DFT results

LaNiIn (P-62m) was studied in r²SCAN, where its C_abs/V of a small sphere in water (400–700 nm) equals 16 μm²/μm³ and its C_abs/V of a small sphere in water (700–1350 nm) equals 5.1 μm²/μm³. Within r2SCAN+rVV10, tetragonal germanous oxide (GeO) (I4/m, #87) is found to have a first-order pressure coefficient of the electronic gap of -396 meV/GPa, a computed dE_g/d ln V of 6.51 eV, a computed V(∂Eg^dir/∂V) of 6.01 eV and a bulk modulus of 16.4 GPa. Within r2SCAN+rVV10, monoclinic C4H8Br2N4Zn (P21/c, #14) is found to have an average Bader volume of Zn of 12.4 Å3, an average Bader volume of C of 8.5 Å3, an average Bader volume of N of 12.9 Å3, an average Bader volume of H of 5.9 Å3 and an average Bader volume of Br of 41.8 Å3. Within r²SCAN, tetragonal Sc2La2CSb2 (I4/mmm, #139) is found to have a slope of ln(magnetic moment) vs. ln(volume) of 2.76 and a bulk modulus of 73.9 GPa. Rb2PbSnSb2 (P3m1) was studied in r2SCAN+rVV10, where its computed smallest valence-to-conduction band separation at the same k-point equals 0.56 eV and its computed energy gap including spin-orbit interaction equals 0.24 eV. hexagonal Ga3IrNi2Ti3 (P-62m, #189) was studied in r²SCAN, where its C_abs/V of a small sphere in water (400–700 nm) equals 10 μm²/μm³ and its C_abs/V of a small sphere in water (700–1350 nm) equals 3.7 μm²/μm³. C10H6F4O4 (P21/c) was studied in r2SCAN+rVV10, where its single-crystal elastic constant C44 equals 6.8 GPa, its single-crystal elastic constant C55 equals 2.8 GPa, its single-crystal elastic constant C66 equals 9.0 GPa, its single-crystal elastic constant C15 equals 0.5 GPa, its single-crystal elastic constant C25 equals 0.5 GPa and its single-crystal elastic constant C35 equals -0.6 GPa. Within r2SCAN+rVV10, monoclinic PuPa2Sr3P6 (C2/m, #12) is found to have a mean Bader effective charge QB of Sr of 1.41 e, a mean Bader effective charge QB of Pa of 1.98 e, a mean Bader effective charge QB of Pu of 1.58 e and a mean Bader effective charge QB of P of -1.63 e. monoclinic AgTl3Na2Cl6 (C2/m, #12) was studied in r2SCAN+rVV10, where its electron band mass equals 0.57 m0. Within r²SCAN, orthorhombic SbP2O6 (Cmcm, #63) is found to have a C_abs/V of a small sphere in water (400–700 nm) of 0.29 μm²/μm³ and a C_abs/V of a small sphere in water (700–1350 nm) of 12 μm²/μm³. Within r2SCAN+rVV10, monoclinic Ce2NaK3S6 (C2/m, #12) is found to have a per-atom electron population of the occupied K(3p) states of 6.0, an occupied K 3p band centre relative to the VBM of -12.34 eV, a per-atom electron population of the occupied Ce(5d) states of 2.1, a per-atom electron population of the occupied Ce(4f) states of 1.0, an occupied Ce 4f band centre relative to the VBM of -0.34 eV and a per-atom electron population of the occupied S(3p) states of 4.8. Within r²SCAN, monoclinic Pt4Ni3V2 (C2/m, #12) is found to have a spectral reflectance R(λ) at 450 nm of 71 %, a spectral reflectance R(λ) at 550 nm of 74 %, a spectral reflectance R(λ) at 633 nm of 72 % and a spectral reflectance R(λ) at 650 nm of 70 %.